DFT results

In3Al2P4Sb (Imm2, No. 44) was studied in PET-OMAD-S (machine-learned potential), where its Hill-averaged shear modulus G_H equals 29.54 GPa, its VRH Young's modulus equals 76.98 GPa, its polycrystalline Poisson's ratio ν (Hill average) equals 0.303, its Vickers hardness H_V from an empirical formula equals 4.460 GPa, its longitudinal acoustic velocity (polycrystalline average) equals 4.930 km/s and its transverse acoustic velocity v_T in polycrystalline form equals 2.620 km/s.
Within PET-MAD-S 1.6 (machine-learned potential), RbKTl2Br2Cl2 (P2/m, No. 10) is found to have a Hill-averaged shear modulus G_H of 7.27 GPa, a VRH Young's modulus of 19.09 GPa, a highest Gamma-point phonon wavenumber of the calculated cell of 132.0 cm^-1, a ΔE_mix vs. P2/m RbKTl2Cl4 and P2/m RbKTl2Br4 of 10.67 meV/atom, a polycrystalline Poisson's ratio ν (Hill average) of 0.313 and a longitudinal acoustic velocity (polycrystalline average) of 2.464 km/s.
AuCoS2 (R-3m, No. 166) was studied in SevenNet-l3i5 (machine-learned potential), where its Hill-averaged shear modulus G_H equals 32.94 GPa, its VRH Young's modulus equals 88.14 GPa, its stiffness matrix element C11 equals 110.5 GPa, its stiffness matrix element C12 equals 51.18 GPa, its stiffness matrix element C13 equals 74.96 GPa and its stiffness matrix element C33 equals 283.4 GPa.
CuTlSe2 (P-4m2) was studied in r2SCAN, where its Hill-averaged shear modulus G_H equals 18.08 GPa, its VRH Young's modulus equals 48.79 GPa, its stiffness matrix element C11 equals 81.38 GPa, its stiffness matrix element C12 equals 34.13 GPa, its stiffness matrix element C13 equals 47.32 GPa and its stiffness matrix element C33 equals 66.27 GPa.
MgCd2Se3 (P-3m1, No. 164) was studied in PBEsol, where its Hill-averaged shear modulus G_H equals 35.17 GPa, its VRH Young's modulus equals 90.18 GPa, its stiffness matrix element C11 equals 115.2 GPa, its stiffness matrix element C12 equals 43.74 GPa, its stiffness matrix element C13 equals 47.89 GPa and its stiffness matrix element C33 equals 111.2 GPa.
Y2GaCu3O6 (C2/m, No. 12) was studied in MACE-MPA-0 (machine-learned potential), where its Hill-averaged shear modulus G_H equals 36.81 GPa, its VRH Young's modulus equals 99.83 GPa, its highest Gamma-point phonon wavenumber of the calculated cell equals 635.0 cm^-1, its polycrystalline Poisson's ratio ν (Hill average) equals 0.356, its longitudinal acoustic velocity (polycrystalline average) equals 5.635 km/s and its transverse acoustic velocity v_T in polycrystalline form equals 2.664 km/s.
Rb2InGaS4 (P2/m) was studied in SevenNet-l3i5 (machine-learned potential), where its Hill-averaged shear modulus G_H equals 17.79 GPa, its VRH Young's modulus equals 47.37 GPa, its polycrystalline Poisson's ratio ν (Hill average) equals 0.331, its longitudinal acoustic velocity (polycrystalline average) equals 4.157 km/s, its transverse acoustic velocity v_T in polycrystalline form equals 2.087 km/s and its Debye temperature Θ_D from the average sound velocity equals 239.7 K.
Within PBEsol, Pb3S2Se (P4/mmm, No. 123) is found to have a Hill-averaged shear modulus G_H of 31.17 GPa, a VRH Young's modulus of 79.15 GPa, a stiffness matrix element C11 of 96.89 GPa, a stiffness matrix element C12 of 60.51 GPa, a stiffness matrix element C13 of 14.20 GPa and a stiffness matrix element C33 of 144.0 GPa.